Computed values

a single Sb adatom at a close-packed step of Nb(110)
functional: DFT-PBEsol
remark: not checked against measurements
adsorption energy at the step's foot, from the free atom (negative if bound): -5.591 eV